First-principles data

We ran HSE06 on Li3BiZn2O6 (space group Fddd, orthorhombic) and found that its theoretical lowest direct bandgap is 3.24 eV.
We ran r2SCAN+U on CrVO3 (space group R32, rhombohedral) and found that its bulk elastic modulus is 229 GPa.
We ran r2SCAN on Pb8ThZr6TcO24 (space group R3) (remark: the magnetic order is undecided) and found that its maximum magnetic moment on an individual atom is 1.69 μ_B and its magnetisation μ0M is 0.06 T.
When Sr4Bi2O (space group P4/nmm, tetragonal) is calculated with SCAN, the theoretical energy gap is 0.67 eV.
When Ag3Mg2SbO6 (space group C2/m) (elements: metals) is calculated with r2SCANh, the lowest antisite pair formation energy is 3.10 eV.
When Ni3CuZn4 (space group Pmm2, orthorhombic) is calculated with r2SCAN, the net magnetic moment μ is 0.00 μ_B/atom.
We ran r2SCAN on YMgScO4 (space group Pnma) and found that its ΔHf is -3.53 eV per atom.
We ran r2SCAN on the (100) surface of Pt4SnSi3 (space group P21) and found that its work function Φ is 4.61 eV.
We ran r2SCAN on Pd3AgAu5(0001) surface (space group P31m, trigonal) and found that its γ_surf is 0.93 J/m^2.
We ran r2SCAN on Ti2CdN (space group P6_3/mmc, hexagonal) and found that its shear modulus G is 92 GPa and its Young's modulus E is 227 GPa.
We ran r2SCAN on BaBi2S4 (space group C2/c, monoclinic) and found that its theoretical energy gap is 1.92 eV.
We ran r2SCAN on the (10-10) surface of Ta2Co3Al (space group P63/mmc) and found that its work function Φ is 4.50 eV.
We ran r2SCAN+rVV10 on Na3InTe2 (space group Pn-3m, cubic) and found that its ΔHf is -0.80 eV per atom.
When SnGeClF3 (space group P2_13, cubic) is calculated with r2SCAN+rVV10, the shear modulus G is 10 GPa and the Young's modulus E is 26 GPa.
When Ni2B(101) surface (space group Cmce, orthorhombic) (no spin) is calculated with r2SCAN, the γ_surf is 2.47 J/m^2.
When pyrite-type SiN2 is calculated with r2SCAN+rVV10, the ρ is 4.27 g/cm^3, the decomposition energy (negative if stable) is 326 meV/atom and the atomisation energy per atom is 5.53 eV per atom.
We ran r2SCAN on YPd4HgCd (space group Cmmm, orthorhombic) and found that its ΔHf is -0.61 eV per atom.
We ran r2SCAN on TaV4S8 (space group Cm, monoclinic) and found that its ρ is 4.51 g/cm^3, its decomposition energy (negative if stable) is 53 meV/atom and its atomisation energy per atom is 5.05 eV per atom.
When (C6H8ON5)(NO3) (space group P-1, triclinic) is calculated with r2SCAN+rVV10, the shear modulus G is 11 GPa and the Young's modulus E is 29 GPa.
When TlNb8P4Se8 (space group P-6m2, hexagonal) is calculated with r2SCAN+rVV10, the area-averaged γ of the equilibrium crystal shape (ECS) is 0.43 J/m^2, the surface area fraction of the dominant form on the equilibrium crystal shape is 73 %, the Wulff shape flatness is 6.07, the Wulff shape elongation is 1, the equilibrium crystal shape (ECS) sphericity Ψ is 0.58 and the formation energy of a 5 nm nanoparticle is -0.889 eV per atom.
When LiSrBiMoO6 (space group P2_1/m, monoclinic) is calculated with r2SCAN, the volume per atom is 16.2 Å3/atom.
We ran r2SCAN on Zr4Ge5As (space group Cmcm, orthorhombic) and found that its theoretical energy gap is 0.00 eV.
When the (10-10) surface of CuCoO2 (space group P63/mmc) (no spin) is calculated with r2SCAN+U, the ionization potential (IP) is 5.43 eV.
We ran r2SCAN+rVV10 on Sr4PaN4 (space group C2/m, monoclinic) and found that its ρ is 5.76 g/cm^3, its decomposition energy (negative if stable) is 62 meV/atom, its atomisation energy per atom is 4.95 eV per atom and its DOS at EF is 0.18 per eV per atom.
When Ag2PbBeS4(110) surface (space group I-4, tetragonal) is calculated with r2SCAN+rVV10 (remark: may be polar), the γ_surf is 0.61 J/m^2.
We ran HSE06 on Ca2GdTaO6 (space group P2_1, monoclinic) and found that its theoretical lowest direct bandgap is 6.15 eV.
We ran r2SCAN+rVV10 on ordered Cs0.5K1.5SnCl4 (space group P1, triclinic) and found that its volume per atom is 30.1 Å3/atom.
We ran PBEsol on ThSiS4(101) surface (space group I4_1/a, tetragonal) and found that its ionization potential (IP) is 6.06 eV.
We ran r2SCAN+rVV10 on Zr6AuBi2 (space group P-62m, hexagonal) and found that its shear modulus G is 58 GPa and its Young's modulus E is 149 GPa.
We ran r2SCAN+rVV10 on ZnSbSe2S(0001) surface (space group P-3m1, trigonal) and found that its γ_surf is 0.15 J/m^2.
We ran r2SCAN+rVV10 on ordered Ga0.25Al0.75GeAsO6 (space group Cmm2, orthorhombic) and found that its ΔHf is -2.04 eV per atom.
We ran r2SCAN+rVV10 on Sc11Te16 (space group P2/m, monoclinic) and found that its Wulff shape elongation is 1.09, its Wulff shape flatness is 1.13, its surface area fraction of the dominant form on the equilibrium crystal shape is 48 %, its area-averaged γ of the equilibrium crystal shape (ECS) is 0.53 J/m^2 and its formation energy of a 5 nm nanoparticle is -1.306 eV per atom.